First-principles data

ordered Cd4.5Zn6.5AlO12 (space group No. 143) (two solute atoms far from each other) was studied in SOGGA (remark: doubtful: it includes the strain energy of another functional's geometry), where its interaction energy of the pair (negative for attraction) equals 1.070 eV.